DFT (LDA) predicts that ZnCd₃Te₂Se₂ in #35 has an average distance from Se to its 4 nearest neighbors of 2.582 angstrom.